Task: estimate the scalar-relativistic r2SCAN result for the isolated neutral Ne–Ir diatomic system (lowest-energy electronic solution found, interaction potential in units of the bare nucleus–nucleus Coulomb energy) (remark: not checked against measurements; lacks spin-orbit coupling, which matters here).
Answer: screening function χ at an internuclear separation of 1.5 Å 0.00109, screening function χ at an internuclear separation of 1.6 Å 0.000741, screening function χ at an internuclear separation of 1.8 Å 0.000391, screening function χ at an internuclear separation of 2 Å 0.000195, screening function χ at an internuclear separation of 2.2 Å 9.27e-05 and screening function χ at an internuclear separation of 2.4 Å 4.37e-05

Q: What does r2SCAN-D4//ωB97X-D3(BJ) give for the gas-phase electron-impact dissociative ionization OsF$_2$ + e⁻ → F⁺ + OsF + 2e⁻ (remark: not checked against measurements; includes a large, rough spin-orbit shift)?
A: The thermochemical threshold E$_{th}$(0 K) is 22.78 eV.

Task: estimate the LAK result for hexagonal CaAuBi (P6$_3$mc) (cell and coordinates from the r²SCAN meta-GGA) (remark: without dispersion, so weakly bound layers or chains may lie too far apart; its Fermi surface is small, so slight doping could change this greatly).
Answer: v$_F$ (Fermi-surface average) 6.21 ×10⁵ m/s

Task: estimate the rev-vdW-DF2 result for cyclo[C(C(CH)(CH$_3$))CCHC(CH$_3$)(O)CHCH]/Ru(10$\bar{1}$1) adsorption system.
Answer: net adsorbate charge (Bader partitioning of the electron density) -1.39 e, ΔΦ$_{ads}$ at an area of 1.59 nm² per adsorbate -0.74 eV and highest harmonic vibrational frequency of the adsorbate 3041 1/cm

Task: estimate the RPBE//r2SCAN+rVV10 result for the reaction Si-H* + SiH2(NEt2)2 → Si-SiH2(NEt2)* + HNEt2 (ligand exchange on a hydrogen-ended surface) on Si(111):H (one H per top-layer Si) (cell area 1.15 nm²) (remark: not checked against measurements).
Answer: initial-state adsorption energy ΔE$_{ads}$ (negative if energetically favourable) 0.52 eV, reaction energy with reactants and products at infinite separation 0.49 eV, energy of reaction ΔE$_r$ at the most favourable site studied (reactants and products both separated) 0.41 eV, relative energy of the adsorbed product state before desorption (separated reactants = 0) 0.90 eV and E$_{des}$ of the gas-phase product -0.41 eV

Q: What does rev-vdW-DF2 give for MoBr$_2$ adsorbed on the Mo (321) facet (remark: some starts fell apart, so it may be short-lived)?
A: The shortest Mo(adsorbate)–Mo(surface) bond length is 2.40 Å, the shortest Br–Mo bond length between adsorbate and surface is 2.66 Å and the longest Mo-Br bond length in the adsorbate is 2.76 Å.

Task: estimate the rev-vdW-DF2//r2SCAN+rVV10 result for bis(dimethylamino)dimethylsilane adsorbed on clean (001) surface of C54-type TiSi$_2$ (surface cell area 1.57 nm²) (remark: not checked against measurements; the slab has a lower form).
Answer: adsorption energy for molecular (undissociated) adsorption, negative if favourable -1.21 eV

Q: What does RPBE give for Cu self-diffusion along the coincidence interface of Cu(111) with bcc Ta(110) (domain matching at 14:10 surface unit cells, 10.2° twist, Ta carrying strains of 3.1% and -2.7%) (remark: the same calculation in r2SCAN missed its lab check; an idealized interface)?
A: The Arrhenius activation energy for diffusion along [$\bar{1}$01], including any point-defect formation term is 1.09 eV, the Arrhenius activation energy for diffusion along [1$\bar{2}$1], including any point-defect formation term is 1.09 eV and the activation energy difference relative to bulk diffusion, along the easiest direction is -0.61 eV.